With r²SCAN, we obtain for SrPbHg2F8 (I-4m2) an ab-plane effective electron mass of 2.4 m₀ and a c-axis electron effective mass of 1.8 m₀.